First-principles data

a free-standing (001) film of 6 cation layers cut from β (C2/m) Ga2O3, indexed on a 12.2 × 3.0 × 5.8 Å cell, at +2% biaxial strain, bare
functional: one-shot HSE06 on r2SCAN+rVV10 orbitals and geometries
remark: not checked against measurements; the k-mesh can miss a band edge
electron affinity measured from the bulk EC to the mean of the two surface vacuum levels: 6.33 eV

gas-phase reaction Hf(NEt2)4 → Hf(NEt2)3 + NEt2
functional: PBE0-D3(BJ)
interatomic distance from hafnium to the nitrogen atom of the leaving ligand in the reactant: 2.050 Å
total WMBO to the leaving ligand: 0.93
reciprocal of the compliance constant of the bond that breaks: 288 N/m
net charge on the dissociating ligand in the undissociated reactant from Bader analysis: -0.62 e
electronic bond dissociation energy without fragment relaxation: 416 kJ mol⁻¹

PbZrO3 (Pbam), Al on Pb's site, on the 4h site with 8 O neighbours at a mean 2.73 Å
functional: r2SCAN
number of unpaired electrons in the +1 charge state: 0.0
number of unpaired electrons in the 0 charge state: 1

clean MgO(100) surface, surface Mg atom (bonded to 5 O, and to O of the adsorbate; level with the adsorbate-free surface's top heavy atom; one of 2 alike) beside intact adsorbed H2O2, coverage 0.71 per nm²
functional: PBEsol ΔSCF on r2SCAN+rVV10 geometries
ΔEB(Mg 2p3/2) relative to the substrate line: 0.81 eV